Computed values

ordered Mg0.75Zn0.25S (space group #65), at 6 GPa; DFT-PBEsol; H − H(R-3m) 3.47 meV per atom